Simulation summary

compound	case	method	remark	C_Q(⁶⁷Zn) [MHz]
amorphous oxide of In and Zn in the atomic ratio 1:5	Zn atom (bonded to 4 O at 1.96 to 2.10 Å), defect-free, quenched sample 1	HSE06 on r²SCAN geometries	such values missed their lab check; a learned potential made the glass	20.8